{"compound": "amorphous InGaZnO4 generated with a cooling rate of 3 K/ps", "system": "O atom (bonded to 2 In, 1 Ga and 1 Zn; 2.51 Å from the defect) at interstitial H (charge -1; as a hydroxyl; nearest metals Zn at 2.3 Å, Ga at 2.3 Å, In at 2.5 Å, Ga at 2.8 Å and In at 2.8 Å)", "method": "HSE06 on r2SCAN geometries", "remark": "such values missed their lab check; a learned potential made the glass; it may ionize in a larger cell; metals trap two of the electrons, and in HSE06 such forms are almost never as stable as charge +1; the sign means little, as η is near 1", "¹⁷O quadrupole coupling C_Q (eQV_zz/h) [MHz]": 3.00}
{"compound": "amorphous mixed oxide of indium, gallium and zinc in the atomic proportions 5:1:3", "system": "O atom (bonded to 3 In; 2.77 Å from the defect) at an O vacancy holding one H (charge +1; as H on metal; the missing O was bonded to 3 In and 1 Zn; nearest metals In at 2.0 Å, In at 2.2 Å, Zn at 2.2 Å, In at 2.7 Å and In at 3.5 Å)", "method": "r2SCAN meta-GGA", "remark": "such values missed their lab check; a learned potential made the glass", "¹⁷O quadrupole coupling C_Q (eQV_zz/h) [MHz]": 5.07, "EFG tensor asymmetry": 0.09}
{"compound": "amorphous mixed oxide of indium, gallium and zinc in the atomic proportions 10:1:1", "system": "O atom (neighbours Zn at 2.01 Å (which has 5 O), In at 2.12 Å (5 O), In at 2.19 Å (6 O), In at 2.24 Å (6 O); 2.55 Å from the defect) at an O vacancy holding one H (charge +1; as H on metal; the missing O was bonded to 4 In; nearest metals In at 2.0 Å, In at 2.3 Å, In at 2.6 Å, In at 2.7 Å and Ga at 3.4 Å)", "method": "r2SCAN meta-GGA", "remark": "such values missed their lab check; a learned potential made the glass", "¹⁷O quadrupole coupling C_Q (eQV_zz/h) [MHz]": -1.37, "EFG tensor asymmetry": 0.44}
{"compound": "amorphous indium-gallium oxide (1:1 In:Ga)", "system": "O atom (bonded to 2 In and 1 Ga; 3.68 Å from the defect) at an O vacancy holding one H (charge +1; as H on metal; the missing O was bonded to 2 In and 2 Ga; nearest metals In at 2.2 Å, Ga at 2.4 Å, Ga at 2.4 Å, In at 2.8 Å and Ga at 3.4 Å)", "method": "r2SCAN meta-GGA", "remark": "such values missed their lab check; a learned potential made the glass", "¹⁷O quadrupole coupling C_Q (eQV_zz/h) [MHz]": 4.62, "EFG tensor asymmetry": 0.66}
{"compound": "amorphous gallium-zinc oxide (1:1 Ga:Zn)", "system": "O atom (bonded to 3 Ga; 2.78 Å from the defect) at interstitial H (charge -1; as a hydroxyl; nearest metals Ga at 2.4 Å, Ga at 2.5 Å, Zn at 2.5 Å, Ga at 2.7 Å and Ga at 2.9 Å)", "method": "LAK on r2SCAN geometries", "remark": "such values missed their lab check; a learned potential made the glass; metals trap two of the electrons, and in HSE06 such forms are almost never as stable as charge +1; includes a lasting rearrangement of the glass", "¹⁷O quadrupole coupling C_Q (eQV_zz/h) [MHz]": 4.91}
{"compound": "amorphous indium-gallium oxide (3:1 In:Ga)", "system": "O atom (bonded to 1 In and 2 Ga; 3.15 Å from the defect) at an O vacancy holding one H (charge -1; as H on metal; the missing O was bonded to 3 In and 1 Ga; nearest metals In at 2.0 Å, Ga at 2.1 Å, In at 2.5 Å, In at 3.3 Å and In at 3.6 Å)", "method": "r2SCAN meta-GGA", "remark": "such values missed their lab check; a learned potential made the glass; it may ionize in a larger cell; metals trap two of the electrons, and in HSE06 such forms are almost never as stable as charge +1; includes a lasting rearrangement of the glass", "¹⁷O quadrupole coupling C_Q (eQV_zz/h) [MHz]": 6.55, "EFG tensor asymmetry": 0.23}
{"compound": "amorphous In-Ga-Zn oxide (In:Ga:Zn = 1:4:1)", "system": "O atom (bonded to 1 In and 3 Ga; to 1 In and 2 Ga without the defect; 2.48 Å from the defect) at an O vacancy holding one H (charge -1; as H on metal; the missing O was bonded to 3 Ga; nearest metals Ga at 1.5 Å, Ga at 1.6 Å, Ga at 2.1 Å, Ga at 2.7 Å and Ga at 3.4 Å)", "method": "HSE06 on r2SCAN geometries", "remark": "such values missed their lab check; a learned potential made the glass; metals trap two of the electrons, and in HSE06 such forms are almost never as stable as charge +1", "¹⁷O quadrupole coupling C_Q (eQV_zz/h) [MHz]": 3.36}
{"compound": "amorphous indium-zinc oxide (1:1 In:Zn)", "system": "O atom (bonded to 3 In and 1 Zn; 3.29 Å from the defect) at an O vacancy (charge +2; the missing O was bonded to 1 In and 3 Zn; nearest metals Zn at 2.3 Å, Zn at 2.3 Å, Zn at 2.5 Å, In at 2.5 Å and Zn at 3.0 Å)", "method": "r2SCAN meta-GGA", "remark": "such values missed their lab check; a learned potential made the glass", "¹⁷O quadrupole coupling C_Q (eQV_zz/h) [MHz]": 2.20, "EFG tensor asymmetry": 0.50}
{"compound": "amorphous mixed oxide of indium, gallium and zinc in the atomic proportions 5:1:6", "system": "O atom (bonded to 3 In; 3.54 Å from the defect) at an O vacancy holding one H (charge +1; as H on metal; the missing O was bonded to 4 In; nearest metals In at 1.9 Å, In at 2.3 Å, In at 2.3 Å, In at 2.4 Å and In at 3.8 Å)", "method": "HSE06 on r2SCAN geometries", "remark": "such values missed their lab check; a learned potential made the glass", "¹⁷O quadrupole coupling C_Q (eQV_zz/h) [MHz]": 3.34}
{"compound": "amorphous mixed oxide of indium, gallium and zinc in the atomic proportions 1:2:1", "system": "O atom (bonded to 2 In, 1 Ga and 1 Zn; 3.93 Å from the defect) at interstitial H (charge -1; as a hydroxyl; nearest metals Ga at 2.4 Å, In at 2.5 Å, Ga at 2.8 Å, Ga at 2.9 Å and In at 3.0 Å)", "method": "r2SCAN meta-GGA", "remark": "such values missed their lab check; a learned potential made the glass; it may ionize in a larger cell; metals trap two of the electrons, and in HSE06 such forms are almost never as stable as charge +1; includes a lasting rearrangement of the glass", "¹⁷O quadrupole coupling C_Q (eQV_zz/h) [MHz]": 3.52, "EFG tensor asymmetry": 0.48}
{"compound": "amorphous In-Ga-Zn oxide (In:Ga:Zn = 2:1:1)", "system": "O atom (bonded to 3 In; to 3 In and 1 Zn without the defect; 3.44 Å from the defect) at an O vacancy (charge +2; the missing O was bonded to 2 In and 1 Ga; nearest metals In at 2.2 Å, Ga at 2.9 Å, Zn at 3.2 Å, In at 3.4 Å and Ga at 3.8 Å)", "method": "LAK on r2SCAN geometries", "remark": "such values missed their lab check; a learned potential made the glass", "¹⁷O quadrupole coupling C_Q (eQV_zz/h) [MHz]": 5.69}
{"compound": "amorphous mixed oxide of indium, gallium and zinc in the atomic proportions 4:2:3", "system": "O atom (neighbours Ga at 1.83 Å (which has 4 O), Ga at 1.93 Å (4 O), In at 2.20 Å (5 O); 3.68 Å from the defect) at interstitial H (charge -1; as H on metal; nearest metals Ga at 1.8 Å, In at 1.8 Å, Zn at 2.5 Å, In at 2.8 Å and Ga at 2.8 Å)", "method": "r2SCAN meta-GGA", "remark": "such values missed their lab check; a learned potential made the glass; usually not the lowest form at this charge", "¹⁷O quadrupole coupling C_Q (eQV_zz/h) [MHz]": 5.15, "EFG tensor asymmetry": 0.41}
{"compound": "amorphous mixed oxide of indium, gallium and zinc in the atomic proportions 3:1:1", "system": "O atom (bonded to 2 In and 1 Ga at 1.84 to 2.15 Å) (the lower in coupling of 2 such), defect-free quenched configuration #2", "method": "r2SCAN with semicore states", "remark": "such values missed their lab check; a learned potential made the glass", "¹⁷O quadrupole coupling C_Q (eQV_zz/h) [MHz]": -3.49}
{"compound": "am-In2O3", "system": "O atom (bonded to 4 In; 3.38 Å from the defect) at an O vacancy (charge 0; the missing O was bonded to 3 In; nearest metals In at 1.7 Å, In at 2.1 Å, In at 2.3 Å, In at 3.3 Å and In at 4.0 Å)", "method": "LAK on r2SCAN geometries", "remark": "such values missed their lab check; a learned potential made the glass; the structure isn't a minimum in HSE06; it may ionize in a larger cell", "¹⁷O quadrupole coupling C_Q (eQV_zz/h) [MHz]": 2.05}
{"compound": "amorphous In-Ga-Zn oxide (In:Ga:Zn = 1:1:4)", "system": "O atom (bonded to 1 In and 3 Zn; 3.00 Å from the defect) at interstitial H (charge -1; as H on metal; nearest metals Zn at 1.7 Å, In at 1.8 Å, Zn at 2.6 Å, Ga at 3.2 Å and Zn at 3.2 Å)", "method": "LAK on r2SCAN geometries", "remark": "such values missed their lab check; a learned potential made the glass; usually not the lowest form at this charge", "¹⁷O quadrupole coupling C_Q (eQV_zz/h) [MHz]": 1.13}
{"compound": "amorphous mixed oxide of indium, gallium and zinc in the atomic proportions 2:2:1", "system": "O atom (bonded to 1 In, 1 Ga and 1 Zn at 1.83 to 2.18 Å), defect-free quenched configuration #8", "method": "r2SCAN meta-GGA", "remark": "such values missed their lab check; a learned potential made the glass; the sign means little, as η is near 1", "¹⁷O quadrupole coupling C_Q (eQV_zz/h) [MHz]": -3.01, "EFG tensor asymmetry": 0.90}